First-principles data

NaPb3 in #221 was studied in GGA-PBEsol, where its lattice parameter a equals 4.853 Å. As measured, it has a = 4.88 Å (fcc).